DFT results

KBrF4 [I4/mcm], Se substituting for F, 1 in 16; LDA; net magnetic moment of the simulation cell (spin only): 1 Bohr magnetons; max. atomic spin moment m$_{s}$: 0.363 Bohr magnetons
BaMg$_{2}$Sb$_{2}$ [C2/c], point defect Se$_{Sb}$, substitution level 1/16; PBEsol (remark: doubtful); net magnetic moment of the simulation cell (spin only): 0.968 Bohr magnetons
ferroelectric LiNbO$_{3}$, point defect Zn$_{Nb}$, substitution level 1/8; PBEsol; net magnetic moment of the simulation cell (spin only): 3 Bohr magnetons; max. atomic spin moment m$_{s}$: 0.521 Bohr magnetons
Ba$_{2}$LaFeO$_{6}$ [Fm$\bar{3}$m], neutral point defect V$_{Ba}$, cell size N$_{atoms}$ = 30; r2SCAN (remark: not the ground state); net magnetic moment of the simulation cell (spin only): 11 Bohr magnetons; max. atomic spin moment m$_{s}$: 2.506 Bohr magnetons
In3Al3P4As2 [P3m1], Si substituting for P (site 4 of 4), 1 in 12; PBEsol (remark: doubtful); net magnetic moment of the simulation cell (spin only): 0.118 Bohr magnetons; max. atomic spin moment m$_{s}$: 0.016 Bohr magnetons
Heusler FeCo2Ge [Fm-3m], Zn substituting for Co, 1 in 16; r2SCAN; net magnetic moment of the simulation cell (spin only): 47 Bohr magnetons; max. atomic spin moment m$_{s}$: 3.129 Bohr magnetons
B1 KBr, neutral point defect V$_{K}$, cell size N$_{atoms}$ = 54; r2SCAN; net magnetic moment of the simulation cell (spin only): 0.986 Bohr magnetons; max. atomic spin moment m$_{s}$: 0.094 Bohr magnetons
Mn$_{3}$AlTe$_{6}$ [P1], point defect Sb$_{Te}$ (next to 5 Mn), substitution level 1/18; HSE03; net magnetic moment of the simulation cell (spin only): 35.17 Bohr magnetons; max. atomic spin moment m$_{s}$: 4.247 Bohr magnetons
Y$_{4}$FeGa$_{12}$ [Im$\bar{3}$m], neutral point defect Y$_{i}$, cell size N$_{atoms}$ = 34; PBEsol (remark: doubtful); net magnetic moment of the simulation cell (spin only): 0.000 Bohr magnetons
Zr$_{5}$MnSb$_{3}$ [P6$_{3}$/mcm], point defect Ti$_{Zr}$ (8-fold site), substitution level 1/20; r2SCAN (remark: doubtful); net magnetic moment of the simulation cell (spin only): 9.818 Bohr magnetons
hexagonal GeSb$_{4}$Te$_{7}$, point defect Mn$_{Ge}$, substitution level 1/4; rev-vdW-DF2; net magnetic moment of the simulation cell (spin only): 5 Bohr magnetons; max. atomic spin moment m$_{s}$: 4.051 Bohr magnetons
LiCuIn$_{2}$Se$_{4}$ [I$\bar{4}$2m], neutral point defect V$_{In}$, cell size N$_{atoms}$ = 32; PBEsol (remark: doubtful); net magnetic moment of the simulation cell (spin only): 0.132 Bohr magnetons; max. atomic spin moment m$_{s}$: 0.014 Bohr magnetons
M-type LuTaO$_{4}$ [C2/c], point defect Al$_{Ta}$, substitution level 1/4; r2SCAN+rVV10; net magnetic moment of the simulation cell (spin only): 2 Bohr magnetons; max. atomic spin moment m$_{s}$: 0.654 Bohr magnetons
titanite-type CaGe2O5 [C2/c], K substituting for Ca, 1 in 4; LDA; net magnetic moment of the simulation cell (spin only): 1 Bohr magnetons; max. atomic spin moment m$_{s}$: 0.705 Bohr magnetons
La$_{2}$H$_{2}$Cl$_{3}$I [P3m1], neutral point defect Cl$_{i}$, cell size N$_{atoms}$ = 32; r2SCAN+D3(BJ); net magnetic moment of the simulation cell (spin only): 1 Bohr magnetons; max. atomic spin moment m$_{s}$: 0.413 Bohr magnetons
Y$_{2}$Mo$_{2}$O$_{7}$ [Fd$\bar{3}$m], point defect H$_{O}$ (next to 4 Y), substitution level 1/28; HSE06; net magnetic moment of the simulation cell (spin only): 17 Bohr magnetons; max. atomic spin moment m$_{s}$: 1.431 Bohr magnetons